Simulation summary

Formula  Symmetry  Case  Method  Radial distance R of the 4 nearest P atoms from Li [Å]  Spring constant along the Li–P axis for each of the 4 nearest P atoms [eV/Å²]  Radial distance R of the 6 nearest In atoms from Li [Å]  Spring constant along the Li–In axis for each of the 6 nearest In atoms [eV/Å²]
cubic indium phosphide  F-43m  interstitial Li atom, q = +1  DFT (PBEsol)  2.55  1.1  3.04  0.9